{"formula": "Zr-substituted rutile GeO2 (P42/mnm) ([Zr] = 1.5×10²¹ cm⁻³, 4.17% of Ge sites)", "case": "neutral dopants in a periodic supercell, undoped r2SCAN lattice parameters, without SOC", "xc": "LAK on r2SCAN geometries", "remark": "not checked against measurements", "first moment of the lowest Zr d conduction-band level above the VBM [eV]": 4.54, "low-energy edge of the lowest zirconium d level in the conduction band above the valence-band edge [eV]": 4.41, "E_top − E_VBM of the lowest Zr d resonance in the conduction band [eV]": 4.60, "percent occupancy of the lowest Zr d resonant level in the conduction band [%]": 0.0, "PDOS weight on Zr of the lowest Zr-d conduction-band level [%]": 67}